Ta2HfSnSe8 in C2/m was studied in DFT (LDA) (remark: doubtful: it includes the strain energy of another functional's geometry), where its mixing enthalpy with respect to P2/m TaSnSe$_4$ and P2/m TaHfSe$_4$ equals 26.75 meV atom⁻¹.